First-principles data

compound & space group & system & theory & remark & result \\
\hline
Gd2Tl & P63/mmc & (11-20) surface, 5.4 Å film & HSE & doubtful: it includes the strain energy of another functional's geometry & γ_surf 0.79 J/m2 \\
rhombohedral KNbO3 & - & - & HSE & - & calculated electronic band gap 3.89 eV \\
Zr2TiSi2 & #127 & (100) surface plane, 10.2 Å film & HISS & - & workfunction 3.39 eV \\
Nb2CuSi2 & #71 & (100) surface plane, 12.8 Å film & r²SCAN+SOC & - & electronic density of states near the Fermi level (within about 0.2 eV) 0.434 states/eV per atom \\
Y2ZrCo2 & #71 & - & GGA-PBEsol & - & lowest zone-centre optic mode frequency (negative when imaginary) 111.4 cm⁻¹ \\
NaLiAu2Br4 & P2/m & - & HSE & doubtful: it includes the strain energy of another functional's geometry & ΔE_mix vs. R-3m LiAuBr2 and R-3m NaAuBr2 6.715 meV/atom \\
LaCoC2 & Cc & (010) surface, 5.4 Å film & r²SCAN & - & γ_surf 1.32 J/m2 \\
VRuIrGa & #216 & (110) surface plane, 6.4 Å film & r²SCAN & - & electronic density of states near the Fermi level (within about 0.2 eV) 0.501 states/eV per atom; maximum site-projected spin moment 0.000 μB \\
TiIrCoAl & #99 & (110) surface plane, 8.5 Å film & r²SCAN & - & electronic density of states near the Fermi level (within about 0.2 eV) 0.357 states/eV per atom \\
VRh2Ga & #139 & (100) surface plane, 7.8 Å film & HISS & doubtful: it includes the strain energy of another functional's geometry & γ_surf 2.12 J/m2 \\
KLiCu2Cl4 & #23 & (001) surface plane, 4.0 Å film & DFT-LDA & - & E_vac − E_CBM 2.84 eV \\
Mg4CuZn & #97 & (100) surface plane, 13.1 Å film & HSE12s & - & electronic density of states near the Fermi level (within about 0.2 eV) 0.374 states/eV per atom \\
Hf5ZrRu6 & #65 & - & r²SCAN & - & lattice parameter a 4.576 angstrom; length of lattice vector b 13.73 angstrom; cell length c 6.463 angstrom; theoretical density 13.00 g/cc; mean nearest-neighbour distance 2.795 angstrom; shortest interatomic distance d_min 2.792 angstrom \\
ThCr2Si2-type SmCo2Si2 & - & (101) surface plane, 7.2 Å film & GGA-PBEsol & - & mean nearest-neighbour distance 2.337 angstrom; separation of the film's two opposite outermost atomic planes 6.217 angstrom; shortest interatomic distance d_min 2.141 angstrom \\
SnGeSeTe & #8 & Sb-on-Se substitution, 1 in 9 & GGA-PBEsol & - & lattice parameter a 7.262 angstrom; length of lattice vector b 4.173 angstrom; cell length c 7.460 angstrom; average bond length at the dopant site (6 nearest neighbors) 2.941 angstrom; lattice volume change on a per-atom basis 0.071 % \\
CoPtCu4 & #164 & - & r²SCAN & - & electronic density of states near the Fermi level (within about 0.2 eV) 0.446 states/eV per atom; spin polarisation near the Fermi level -31.94 %; maximum site-projected spin moment 2.006 μB \\